Formula & System & Method & Remark & Result \\
\hline
p(2×2) buckled-dimer reconstruction of clean Si(100) & band of the antisymmetric C-H stretch of CH3 bonded to N (the higher in wavenumber of 2 such; 2 modes per cell) at the reacting site after the step SiMe3(NMe2) → SiMe3* + NMe2*, simulation cell of 1.2 nm² & rev-vdW-DF2 & not checked against measurements; the product may have lower forms & infrared band strength per cell for out-of-plane polarisation 8.8 km/mol \\
α-cristobalite SiO$_2$(101) surface with 4.9 single silanol groups per nm² & band of the O-H stretch of hydrogen-bonded OH bonded to Si (one mode per cell) at the reacting site after the step O-HfCl3* + H2O → O-HfCl2(OH)* + HCl (earlier: HfCl4 binds at O-H and loses Cl as HCl), simulation cell of 1.6 nm² & GGA-PBEsol & not checked against measurements; the product may have lower forms; rough, from few k-points & IR intensity per cell summed over both in-plane directions 1700 km/mol \\